crystal, system, theory, remark, oxygen-17 quadrupolar coupling C_Q [MHz], quadrupolar asymmetry parameter ηQ
non-crystalline InGaZnO4 formed by cooling at 270 kelvin per picosecond, "O atom (bonded to 3 In at 2.01 to 2.08 Å), defect-free, quenched sample 2", r²SCAN, such values missed their lab check; a learned potential made the glass, 5.61, 0.60